Calculated properties

Within r2SCAN-D4/SMD//B3LYP-D4, the aq. reaction producing CH3COOH + SiH(GeH3)(SiH3)(OGeH3) from CH3C(O)OOH + SiH(GeH3)2(SiH3) (1 M undissociated species in pure water, implicit solvent only) (remark: checked against only a few measurements) is found to have a change in Gibbs energy on reaction at 25 °C of -389.6 kJ/mol.
Within PW6B95-D3(BJ)//ωB97X-D3(BJ), the gas-phase reaction Si(CH3)3(NHSi(CH3)3) + SiH3OH → Si(CH3)3(OSiH3) + Si(CH3)3(NH2) (second reactant: a molecular model of a lone silanol, in its smallest model; surface modeled: silica) (remark: not checked against measurements) is found to have an enthalpy change from reactants to products at 298 K of -52.6 kJ/mol.
Within r²SCAN, the Σ43 (335)[1-10] symmetric tilt grain boundary in bcc W is found to have a distance from the center of the largest interstitial hole to the nearest nucleus of 2.13 Å.
An In atom (bonded to 5 O; 3.92 Å from the defect) at interstitial H (charge -1; as H on metal; nearest metals In at 1.9 Å, In at 2.1 Å, In at 2.9 Å, In at 3.2 Å and In at 3.7 Å) in amorphous In-Ga-Zn oxide (In:Ga:Zn = 3:1:1) was studied in r²SCAN (remark: not checked against measurements; a learned potential made the glass; usually not the lowest form at this charge; includes a lasting rearrangement of the glass; without the cell's charged background, about 0.2 eV higher per unit of positive charge; with the core hole its sign may differ), where its initial-state chemical shift of the In 1s binding energy from its mean in the defect-free film equals 0.06 eV and its initial-state In 1s core-level binding energy shift relative to the same atom in the defect-free structure equals -0.20 eV.
Within r2SCAN+rVV10, wurtzite GaN with In on 8.33% of the cation sites (stress-free, one quasi-random Ga44In4N48 cell, lowest unconstrained path found for polarization reversal in 48 formula units) (remark: not checked against measurements) is found to have a transition-state energy for polarization switching, relative to the initial polar state of 119.3 meV per formula unit.
Within scalar-relativistic Hartree-Fock, the Sn + Sb system (two neutral atoms in free space) (spin treatment: unrestricted, state: lowest found) (remark: unlike r2SCAN's) is found to have a number of unpaired electrons (nα − nβ) at r = 0.6 Å of 5.
Within RPBE//r2SCAN+rVV10, the reaction SiH2Cl* → SiHCl* + H* (decomposition of an adsorbed fragment; the group's H moves to a surface Si atom that is three or more bonds from its site, and its Si atom bonds to a surface Ge atom that is two bonds from its site) at the two atoms of one dimer (Si-SiH2Cl and Si-Cl) on otherwise clean Si(001)-2×1 with one Ge atom occupying the closest equivalent top site that is not bonded to the site (periodic surface cell, 2.36 nm²) (remark: r2SCAN+rVV10 missed its lab check on barriers; a bare dimer is flat rather than buckled in some state; a spin crossing wasn't calculated; a structure isn't fully relaxed) is found to have a forward reaction barrier, Ea,fwd of 1.06 eV and a reverse barrier of 1.03 eV.
Within r2SCAN ΔSCF, a Ga atom (with a share of the trapped electrons; neighbours O at 1.95, 1.97 and 1.98 Å; nearest metal Ga at 2.46 Å; 2.45 Å from the defect) at an O vacancy holding one H (charge -1; as H on metal; the missing O was bonded to 3 Ga; nearest metals Ga at 1.7 Å, Ga at 1.8 Å, Ga at 2.5 Å, Ga at 3.0 Å and Ga at 3.7 Å) in am-Ga2O3 (remark: not checked against measurements; a learned potential made the glass; metals trap two of the electrons, and in HSE06 such forms are almost never as stable as charge +1; without the cell's charged background, about 0.2 eV higher per unit of positive charge) is found to have a gallium 2p core-level binding energy minus its mean value in the film without defects of -0.06 eV.